Calculated properties

NaNdTi2O6 in P2_1/m; DFT-r2SCAN; enthalpy of formation: -3.30 eV per atom
HoRh3C in Pm-3m; DFT-r2SCAN; density ρ: 11.38 g cm⁻³; decomposition energy ΔEd (compound minus competing phases): 18 meV/atom; density of states at the Fermi level: 0.09 per eV per atom
MgO: MgO with 1 C and 2 H added, and 1 Mg removed, in charge state +2, structure 358d03; PBEsol; relative energy (starting structure = 0): -6.48 eV
PdAsP in Cc; DFT-r2SCAN; net magnetization: 0.00 μB/atom
Pd2ZrIn in Fm-3m, (211) surface; DFT-r2SCAN; E_surf: 1.62 J/m^2
NaYS2 in R-3m; DFT-r2SCAN; enthalpy of formation: -2.15 eV per atom
IrSi2 in Fm-3m; DFT-r2SCAN; calculated band gap: 0.00 eV
Pt2In3 in P-3m1; DFT-r2SCAN; density ρ: 12.13 g cm⁻³; decomposition energy ΔEd (compound minus competing phases): 14 meV/atom; E_coh: 4.31 eV per atom; density of states at the Fermi level: 0.20 per eV per atom
CaAlSiH in P3m1; DFT-r2SCAN; cell volume per atom: 17.4 Å³/atom
ZnTe, doped with 10^16.7 cm⁻³ Cu, grown at 900 °C with anion share 0.75; HSE (33% exact exchange) defect energies in mass action (remark: an upper limit); log₁₀(compensating charge density/cm⁻³): 12
CoNiGa2Ge in P3m1; DFT-r2SCAN; cell volume per atom: 13.4 Å³/atom
Li3TcO5 in Pc; r2SCAN+rVV10; net magnetization: 0.00 μB/atom
CsCu3O2 in P2_1/m; r2SCAN+rVV10; net magnetization: 0.00 μB/atom
dilute solid solution of thallium in copper at 245 °C; PBEsol energies in the five-frequency model; activation energy of diffusion of the solute: 1.77 eV
Tl3PaS4 in I-43m; DFT-HSE06; calculated Eg^dir: 1.77 eV
CaLuPd2 in P4/mmm; DFT-r2SCAN; cell volume per atom: 20.8 Å³/atom